Simulation summary

We ran r²SCAN on an extra F atom in amorphous Ta75Si25 (in one cell, at the most stable site, with nearby atoms Ta 2.18, Ta 2.18, Ta 2.23, Ta 2.25 Å away, without zero-point energy) (remark: not checked against measurements; a learned potential made the glass) and found that its solution energy at the most stable site (per atom, from F2 gas) is -2.43 eV.

When one hydrogen atom introduced into the amorphous W₆₄B₂₀N₁₆ structure (average over simulation cells, zero-point energy not included) is calculated with r²SCAN (remark: not checked against measurements; a learned potential made the glass), the solution energy at the most stable site (per atom, from H2 gas) is -0.07 eV.

When an extra O atom in amorphous Ni50Zr50 (in one cell, at the most stable site, with nearby atoms Zr 2.25, Zr 2.26, Zr 2.27, Zr 2.34, Zr 2.34, Zr 2.39 Å away, without zero-point energy) is calculated with r²SCAN (remark: not checked against measurements; a site's energy may be too low, if the glass itself settled; a most stable site has a host atom moved to another place, and a lower one may have been missed; a learned potential made the glass), the solution energy at the most stable site (per atom, from triplet O2 gas) is -5.33 eV.

When one oxygen atom introduced into the amorphous ZrB₂ structure (single periodic cell, energetically preferred site, surrounded by Zr at 2.15, 2.16, 2.16, 2.30, 2.49 Å, static energies without ZPE) is calculated with RPBE on rescaled r2SCAN geometries (remark: not checked against measurements; a most stable site has a host atom moved to another place, and a lower one may have been missed; a learned potential made the glass), the solution energy at the most stable site (per atom, from triplet O2 gas) is -3.30 eV.

We ran r²SCAN on one helium atom introduced into the amorphous Ta₄N₅ structure (in one cell, at the most stable site, with nearby atoms N 2.44, N 2.44, N 2.47, N 2.49, N 2.51, N 2.51, Ta 2.59, Ta 2.71, Ta 2.76, Ta 3.08, Ta 3.18 Å away, without zero-point energy) (remark: not checked against measurements; a learned potential made the glass) and found that its solution energy at the most stable site (per atom, from He gas) is 0.64 eV.

When one carbon atom introduced into the amorphous TiSi structure (in a single cell, at the most stable site, nearest Ti atoms at 2.06, 2.10, 2.13, 2.19, 2.19, 2.21 Å, bare DFT energy without ZPE) is calculated with PBEsol on rescaled r2SCAN geometries (remark: not checked against measurements; a site's energy may be too low, if the glass itself settled; a most stable site has a host atom moved to another place, and a lower one may have been missed; a learned potential made the glass), the solution energy at the most stable site (per atom, from diamond) is -0.70 eV.

When one argon atom introduced into the amorphous Ta₄N₅ structure (in one cell, at the most stable site, with nearby atoms Ta 2.64, N 2.76, Ta 2.95, N 2.96, N 3.03, N 3.03, Ta 3.23, Ta 3.37 Å away, without zero-point energy) is calculated with RPBE on rescaled r2SCAN geometries (remark: not checked against measurements; a cell of the glass isn't fully settled; a most stable site has a host atom moved to another place, and a lower one may have been missed; a learned potential made the glass), the solution energy at the most stable site (per atom, from Ar gas) is 2.61 eV.

When one helium atom introduced into the amorphous MoN structure (in one cell, at the most stable site, with nearby atoms N 2.21, N 2.28, N 2.30, N 2.36, N 2.41, N 2.46, Mo 2.60, Mo 2.65, Mo 2.74, Mo 2.79, Mo 2.82, Mo 2.85, Mo 3.04 Å away, without zero-point energy) is calculated with r²SCAN (remark: not checked against measurements; a learned potential made the glass), the solution energy at the most stable site (per atom, from He gas) is 1.03 eV.

When an extra C atom in amorphous Mo2C (in one cell, at the most stable site, with nearby atoms Mo 1.99, Mo 2.02, Mo 2.10, Mo 2.13, Mo 2.16 Å away, without zero-point energy) is calculated with RPBE on rescaled r2SCAN geometries (remark: not checked against measurements; a learned potential made the glass), the solution energy at the most stable site (per atom, from diamond) is -0.07 eV.